DFT results

RPBE run on Cu (copper) in Fm-3m, ordered substitutional alloy with La occupying 1/16 of the Cu sites, neutral Cu15La cell of symmetry Im-3m, in tension along [110], other stresses relaxed (remark: not checked against measurements; so low a stress is rough, and there may be a later peak; earlier instabilities weren't tested; the crystal gives way abruptly) finished: theoretical tensile strength, taken at the first true-stress peak = 1.41 GPa, critical engineering strain εc at peak tensile stress = 4.4 %